First-principles data

| Formula | Space group | Case | Method | Remark | Result | observed |
|---|---|---|---|---|---|---|
| ScMoO4F | C2/m | - | DFT-HSE06 | - | lattice constant a 9.211 Å; lattice constant b 7.024 Å; lattice constant c 8.676 Å; density 3.083 g/cm³; mean distance to the nearest neighbour 1.832 Å; β of the conventional cell 120.8 ° | - |
| TiMnSe4 | C2/m | - | r2SCAN+rVV10 | - | lattice constant a 13.40 Å; lattice constant b 3.550 Å; lattice constant c 6.099 Å; density 5.357 g/cm³; mean distance to the nearest neighbour 2.507 Å; β of the conventional cell 116.5 ° | - |
| PdF3 | P321 | Cu replacing Pd (site 1 of 2), 1/9 substitution | DFT-r2SCAN | - | lattice constant a 5.214 Å; lattice constant c 7.157 Å; mean distance from the doped site to its 6 nearest neighbours 1.977 Å; change in volume per atom -8.362 % | - |
| CaInGe | P63/mmc | Ba replacing Ca (next to 6 Ge), 1/12 substitution | DFT-r2SCAN | - | lattice constant a 4.480 Å; lattice constant c 17.81 Å; mean distance from the doped site to its 6 nearest neighbours 3.290 Å; change in volume per atom 1.887 % | - |
| wolframite-type GaTaO4 | - | Ag replacing Ga, 1/4 substitution | DFT-HSE06 | - | lattice constant a 4.619 Å; lattice constant b 5.633 Å; lattice constant c 5.027 Å; mean distance from the doped site to its 6 nearest neighbours 2.117 Å; change in volume per atom 2.905 % | - |
| CaPdAg | Imma | - | DFT-r2SCAN | - | lattice constant a 5.464 Å; lattice constant b 5.674 Å; lattice constant c 7.790 Å; density 6.995 g/cm³; mean distance to the nearest neighbour 2.910 Å; mean distance from Ca to its 16 nearest neighbours 3.290 Å | - |
| Y2Rh3Cu | R-3m | - | DFT-r2SCAN | - | lattice constant a 5.402 Å; lattice constant c 12.25 Å | - |
| Cs2Cd2SPo2 | C2/m | - | DFT-PBEsol | - | lattice constant a 14.77 Å; lattice constant b 4.711 Å; lattice constant c 9.048 Å | - |
| Ta2WMo3N4 | P4mm | - | DFT-r2SCAN | - | lattice constant a 3.015 Å; lattice constant c 12.57 Å | - |
| Cs2BeO2 | C2/m | - | DFT-r2SCAN | - | lattice constant a 12.47 Å; lattice constant b 5.934 Å; lattice constant c 8.663 Å | - |
| KLiZnTe2 | I-4m2 | - | DFT-r2SCAN | - | lattice constant a 4.385 Å; lattice constant c 14.93 Å; density 4.241 g/cm³; mean distance to the nearest neighbour 2.928 Å; shortest distance between two atoms 2.721 Å | - |
| Fe3Pd13 | Amm2 | Ag replacing Pd (site 3 of 7), 1/26 substitution | DFT-r2SCAN | - | lattice constant a 7.699 Å; lattice constant b 7.651 Å; lattice constant c 7.944 Å; mean distance from the doped site to its 12 nearest neighbours 2.785 Å; change in volume per atom 0.429 % | - |
| L10 FeNi | P4/mmm | - | DFT-PBEsol | - | lattice constant a 2.467 Å; lattice constant c 3.533 Å; density 8.842 g/cm³; mean distance to the nearest neighbour 2.467 Å; mean distance from Ni to its 12 nearest neighbours 2.478 Å | a = 2.533, c = 3.582 Å (tetrataenite, X-ray diffraction); FeNi (tetrataenite, P4/mmm): density 8.275 g/cm³ (calculated from cell) |
| Ga2Al2As3Sb | Cmm2 | - | DFT-r2SCAN | - | lattice constant a 8.197 Å; lattice constant b 8.204 Å; lattice constant c 5.792 Å | - |
| AlB6N4P3 | R3m | Si replacing P (site 2 of 3), 16.7% Si doping | DFT-r2SCAN | - | lattice constant a 2.937 Å; lattice constant c 51.23 Å; mean distance from the doped site to its 4 nearest neighbours 1.990 Å; change in volume per atom 0.283 % | - |
| NbO-type WN | - | - | DFT-r2SCAN | - | lattice constant a 4.101 Å | - |
| Ga4AlAs2Sb3 | Cm | - | DFT-r2SCAN | - | lattice constant a 7.292 Å; lattice constant b 21.03 Å; lattice constant c 4.217 Å | - |
| Ca3Pd8Au | R3m | Zn substituting for Au, 1 in 4 | DFT-r2SCAN | - | lattice constant a 5.359 Å; lattice constant c 26.31 Å; mean distance from the doped site to its 16 nearest neighbours 3.172 Å; change in volume per atom 0.083 % | - |
| YScFe2CGe2 | Cm | - | DFT-PBEsol | - | lattice constant a 10.37 Å; lattice constant b 3.860 Å; lattice constant c 6.573 Å; density 6.456 g/cm³; mean distance to the nearest neighbour 2.121 Å; β of the conventional cell 128.0 ° | - |
| MnNiS4 | C2/m | - | r2SCAN+rVV10 | - | lattice constant a 12.03 Å; lattice constant b 3.350 Å; lattice constant c 5.796 Å; density 3.915 g/cm³; mean distance to the nearest neighbour 2.279 Å; β of the conventional cell 118.6 ° | - |
| Sr2Au3Ga4Sb | C222 | Al substituting for Ga (site 2 of 3), 1 in 12 | DFT-PBEsol | doubtful: the k-mesh, or the interpolation on it, may be too coarse | lattice constant a 6.272 Å; lattice constant b 6.315 Å | - |
| YScPd | P31m | - | DFT-r2SCAN | - | lattice constant a 7.079 Å; lattice constant c 4.779 Å | - |
| PbO2 | Pnma | - | DFT-r2SCAN | - | lattice constant a 8.101 Å; lattice constant b 3.521 Å; lattice constant c 5.643 Å | - |
| MoPd12Au3 | P4/mmm | Pt replacing Au (site 2 of 2), 1/6 substitution | DFT-PBEsol | - | lattice constant a 3.900 Å; lattice constant c 15.70 Å; mean distance from the doped site to its 12 nearest neighbours 2.771 Å; change in volume per atom -0.407 % | - |